{"compound": "β-AgI", "space_group": "P63mc", "system": "Zn substituting for Ag, 5.56% Zn", "method": "WC", "remark": "doubtful: the moment doesn't fit the electron count, so bands are partly filled on this k-mesh", "net spin moment of the cell [μB]": 0.750, "largest spin moment on one atom [μB]": 0.273}
{"compound": "LiIO₃", "space_group": "P6₃, #173", "system": "neutral lithium on the iodine site (LiI), 30 atoms per supercell", "method": "PBE+D3(BJ)", "net spin moment of the cell [μB]": 2, "largest spin moment on one atom [μB]": 0.224}
{"compound": "Ge3Si3N8", "space_group": "P-6", "system": "O substituting for N (next to 3 Ge), 1 in 16", "method": "optB86b-vdW", "remark": "doubtful", "net spin moment of the cell [μB]": 0.333, "largest spin moment on one atom [μB]": 0.035}
{"compound": "MgHg2ZnS4", "space_group": "Pmm2", "system": "As substituting for S (next to 4 Hg), 25% As", "method": "HSE", "remark": "doubtful", "net spin moment of the cell [μB]": 0.000, "largest spin moment on one atom [μB]": 0.000}
{"compound": "wurtzite ZnTe", "space_group": "P63mc", "system": "Ga substituting for Zn, under +1% of biaxial strain in the (0001) plane, 5.56% Ga", "method": "PBEsol+D3(BJ)", "remark": "doubtful", "net spin moment of the cell [μB]": 0.242, "largest spin moment on one atom [μB]": 0.052}
{"compound": "KMgScN₂", "space_group": "P4̄m2, #115", "system": "antimony substitutional on magnesium (SbMg), 1/8 substitution", "method": "GGA-PBE", "remark": "doubtful", "net spin moment of the cell [μB]": 0.173, "largest spin moment on one atom [μB]": 0.007}
{"compound": "GeSi₂N₄", "space_group": "Pm, #6", "system": "neutral vacant nitrogen site (VN) (site 1 of 8), 28 atoms per supercell", "method": "GGA-PBEsol", "remark": "doubtful: the moment doesn't fit the electron count, so bands are partly filled on this k-mesh", "net spin moment of the cell [μB]": 0.790, "largest spin moment on one atom [μB]": 0.118}
{"compound": "YTiAl2O6", "space_group": "R3", "system": "Pb substituting for Al (site 1 of 2), 25% Pb", "method": "TASK", "net spin moment of the cell [μB]": 1}
{"compound": "cubic AlAs", "system": "neutral vacant aluminum site (VAl), 54 atoms per supercell", "method": "GGA-PBE", "remark": "doubtful: the moment doesn't fit the electron count, so bands are partly filled on this k-mesh", "net spin moment of the cell [μB]": 1.25, "largest spin moment on one atom [μB]": 0.094}
{"compound": "In₃As₂Sb", "space_group": "P3m1, #156", "system": "tin substitutional on antimony (SnSb), 1/4 substitution", "method": "PBEsol+D3", "remark": "doubtful: the moment doesn't fit the electron count, so bands are partly filled on this k-mesh", "net spin moment of the cell [μB]": 0.626, "largest spin moment on one atom [μB]": 0.076}
{"compound": "ordered Ge₀.₇₅Si₀.₂₅O₂", "space_group": "P2, #3", "system": "indium substitutional on germanium (InGe) (site 1 of 3), 1/6 substitution", "method": "r²SCAN", "net spin moment of the cell [μB]": 1, "largest spin moment on one atom [μB]": 0.238}
{"compound": "post-perovskite CaPtO₃", "system": "neutral vacant platinum site (VPt), 30 atoms per supercell", "method": "GGA-PBE", "net spin moment of the cell [μB]": 1.93, "largest spin moment on one atom [μB]": 0.224}
{"compound": "Mg₂ZnCd₃O₆", "space_group": "Cm, #8", "system": "silver substitutional on cadmium (AgCd) (site 2 of 3), 1/6 substitution", "method": "LDA", "net spin moment of the cell [μB]": 0.917, "largest spin moment on one atom [μB]": 0.254}
{"compound": "Al4AsP3", "space_group": "P-43m", "system": "neutral As interstitial, 32-atom cell", "method": "r²SCAN", "remark": "doubtful", "net spin moment of the cell [μB]": 0.985}
{"compound": "ordered TiNCl₀.₅Br₀.₅", "space_group": "Pmm2, #25", "system": "tellurium substitutional on bromine (TeBr), 1/4 substitution", "method": "r²SCAN", "remark": "doubtful", "net spin moment of the cell [μB]": 1}
{"compound": "Mo2SeTe3", "space_group": "P3m1", "system": "Bi substituting for Te (site 6 of 6), 1 in 18", "method": "GGA-PBEsol", "remark": "doubtful", "net spin moment of the cell [μB]": 0.198, "largest spin moment on one atom [μB]": 0.035}
{"compound": "TaNbO₅", "space_group": "C2/m, #12", "system": "neutral vacant tantalum site (VTa), 28 atoms per supercell", "method": "r²SCAN+rVV10", "net spin moment of the cell [μB]": 5, "largest spin moment on one atom [μB]": 0.714}
{"compound": "ordered Ge₀.₈Si₀.₂", "space_group": "I4̄m2, #119", "system": "manganese substitutional on silicon (MnSi), 1/6 substitution", "method": "r²SCAN", "net spin moment of the cell [μB]": 3, "largest spin moment on one atom [μB]": 3.624}
{"compound": "Ag2O4Zn", "space_group": "#141", "system": "boron substitutional on zinc, 1 of 4 replaced", "method": "GGA-PBEsol", "remark": "doubtful: the moment doesn't fit the electron count, so bands are partly filled on this k-mesh", "net spin moment of the cell [μB]": 0.510, "largest spin moment on one atom [μB]": 0.027}
{"compound": "BaZrO₃", "space_group": "I4/mcm, #140", "system": "neutral vacant zirconium site (VZr), 30 atoms per supercell", "method": "GGA-PBE", "remark": "doubtful: the moment doesn't fit the electron count, so bands are partly filled on this k-mesh", "net spin moment of the cell [μB]": 1.751, "largest spin moment on one atom [μB]": 0.331}
{"compound": "GaAlN2", "space_group": "P3m1", "system": "O substituting for N (next to 4 Al), 25% O", "method": "LDA", "remark": "doubtful", "net spin moment of the cell [μB]": 0.293, "largest spin moment on one atom [μB]": 0.045}
{"compound": "ordered Zr₀.₅Ti₀.₅O₂", "space_group": "I4̄m2, #119", "system": "neutral vacant oxygen site (VO) (next to 2 Ti and 1 Zr), 30-atom supercell at +1.6% (001) epitaxial strain", "method": "RPBE", "net spin moment of the cell [μB]": 1.998, "largest spin moment on one atom [μB]": 0.385}
{"compound": "MgSb2O6", "space_group": "P42/mnm", "system": "N substituting for O (site 1 of 2), 1 in 24", "method": "AM05", "net spin moment of the cell [μB]": 1, "largest spin moment on one atom [μB]": 0.571}
{"compound": "Zn₂AsBr", "system": "selenium substitutional on arsenic (SeAs) in a sheet, 1/9 substitution", "method": "GGA-PBE", "remark": "doubtful: the moment doesn't fit the electron count, so bands are partly filled on this k-mesh", "net spin moment of the cell [μB]": 0.500, "largest spin moment on one atom [μB]": 0.087}